Formula & Case & Functional & Remark & Result \\
\hline
3-layer stack of α-In2Se3-type In2S3 (fourfold side up) in AcBbA BaCcB CbAaC stacking & stacking order: bottom → top, anions: uppercase & optB86b-vdW & not checked against measurements; rough, as the gap is nearly or fully closed & electrostatic potential step (vacuum above minus below) 2822.8 mV; out-of-plane 2D polarization (positive upward) 24.994 pC/m \\
bilayer of BiTeI (Te-Bi-I from the bottom) in AbC AcB stacking & stacking order: bottom → top, anions: uppercase & rev-vdW-DF2 & not checked against measurements & electrostatic potential step (vacuum above minus below) -767.0 mV; interlayer shear mode of rigid layers 11.2 cm-1; interlayer breathing mode of rigid layers 21.6 cm-1 \\
a bilayer of PtSSe (S-Pt-Se from the bottom) on ZrS2 in AbC AcB stacking & sites lettered from the bottom, anions in capitals, strained to a common lattice & HSE06-D3(BJ) on r2SCAN+rVV10 geometries & not checked against measurements & electrostatic potential step (vacuum above minus below) 721.0 mV \\
PtSSe(Se-Pt-S)/PtS2 in AbC BcA stacking, PtSSe on top and its atoms listed from the bottom & stacking written from the bottom layer up, anion sites capitalized, lattice mismatch fully accommodated by strain & HSE06-D3(BJ) on r2SCAN+rVV10 geometries & not checked against measurements & electrostatic potential step (vacuum above minus below) -688.5 mV \\